Simulation summary

BiFeSbO6 (P-3) by r2SCAN+U -> bulk modulus B0 157 GPa
CaZn2Ti2O7 (Imm2) by r2SCAN meta-GGA -> magnitude of the Zn quadrupole coupling constant 13.7 MHz, highest nuclear quadrupole resonance frequency of zinc 3.66 MHz, EFG tensor eigenvalue Vzz for Ti -3.94 ×10²¹ V/m², titanium electric field gradient (EFG) asymmetry parameter 0.74, magnitude of the Ti quadrupole coupling constant 23.5 MHz, highest nuclear quadrupole resonance frequency of titanium 4.75 MHz
Fe3B7O14 (Cc) by r2SCAN+U -> total magnetic moment per atom 0.1 μ_B/atom
CeMoBO6 (P2_1/c) by HSE06 hybrid DFT -> computed minimum direct energy gap 3.05 eV
Gd3Ni6Ga2 (Im-3m) by r2SCAN meta-GGA -> magnitude of the Ni quadrupole coupling constant 10.9 MHz, highest nuclear quadrupole resonance frequency of nickel 5.47 MHz, EFG tensor eigenvalue Vzz for Ga 5.65 ×10²¹ V/m², gallium electric field gradient (EFG) asymmetry parameter 0.00, magnitude of the Ga quadrupole coupling constant 23.3 MHz, highest nuclear quadrupole resonance frequency of gallium 11.7 MHz
Sr4CrNb3O12 (Im-3m) by r2SCAN+U -> abs. cross section per particle volume (small sphere in water, 400–700 nm) 1.7 μm²/μm³, abs. cross section per particle volume (small sphere in water, 700–1350 nm) 21 μm²/μm³
Ba2AlTeO6 (R-3m) by r2SCAN shifted to the HSE06 gap -> direct absorption edge (α = 1 μm⁻¹) 4.06 eV, computed absorption onset relative to the band gap 0.48 eV, direct absorption edge (α = 10 μm⁻¹) 4.79 eV, optical absorption coefficient for vertical transitions at a wavelength of 589 nm 0.00 per μm, ideal solar cell efficiency for a 0.5 μm thick absorber with direct absorption only 0.0 %
TiNb14V (P4/mmm) by r2SCAN meta-GGA -> mean Ti Bader volume 12.1 Å3, mean Nb Bader volume 18.4 Å3, mean V Bader volume 14.3 Å3